Computed values

The (S_O + Na_Zn) complex in wurtzite zinc oxide (0 charge state, S = 1/2, near-C3v symmetry) was studied in r²SCAN on HSE06 geometries (remark: this charge is never the stable one), where its spin population summed over all Na atoms equals 0.01 electrons, its spin population summed over all O atoms equals 0.50 electrons, its spin population summed over all S atoms equals 0.39 electrons and its spin population summed over all Zn atoms equals 0.10 electrons.